Calculated properties

## bare alpha-Al2O3 (0001), surface O atom (bonded to 5 Al; 2.1 Å below the adsorbate-free surface's top heavy atom; one of 3 alike) beside reacted GeCl4 (split into Cl3Ge (on Al and O) and Cl (on Al)), θ = 0.73 nm⁻²
r2SCAN ΔSCF on r2SCAN+rVV10 geometries results
remark: its lab check passed, but had no case like this; other products may be lower
E_B(O 1s) (adsorbate-free surface E_vac = 0, calibrated to one experimental line): 535.90 eV
XPS chemical shift of O 1s from the substrate component: 0.56 eV
O 1s initial-state shift vs. the substrate line: 0.64 eV
core-hole screening contribution to the O 1s BE shift relative to the substrate signal: -0.08 eV

## SiO2(101) (α-cristobalite, single SiOH: 4.9 nm⁻²), surface O atom (bonded to Si, and to Ru of the adsorbate; accepting an H bond from O; 0.4 Å below the adsorbate-free surface's top heavy atom) beside the adsorbed product of the step O-Ru(C5H5)* + N2H4 → O-Ru(NHNH2)* + CpH (earlier: RuCp2 binds at O-H and loses Cp as CpH), θ = 0.61 nm⁻²
r2SCAN ΔSCF on r2SCAN+rVV10 geometries results
remark: its lab check passed, but had no case like this; the product may have lower forms
E_B(O 1s) (adsorbate-free surface E_vac = 0, calibrated to one experimental line): 535.99 eV
XPS chemical shift of O 1s from the substrate component: -1.99 eV
O 1s initial-state shift vs. the substrate line: -1.10 eV
core-hole screening contribution to the O 1s BE shift relative to the substrate signal: -0.89 eV

## hydroxylated monoclinic HfO2 (-111) facet with 2.3 terminal OH and 2.3 μ-OH groups per nm², surface O atom (bonded to 2 Hf, and to B of the adsorbate; 0.6 Å below the adsorbate-free surface's top heavy atom) beside intact adsorbed BCl3, θ = 0.76 nm⁻²
r2SCAN ΔSCF on r2SCAN+rVV10 geometries results
remark: its lab check passed, but had no case like this; a bond of the surface opens
E_B(O 1s) (adsorbate-free surface E_vac = 0, calibrated to one experimental line): 536.22 eV
XPS chemical shift of O 1s from the substrate component: 1.02 eV
O 1s initial-state shift vs. the substrate line: 0.33 eV
core-hole screening contribution to the O 1s BE shift relative to the substrate signal: 0.69 eV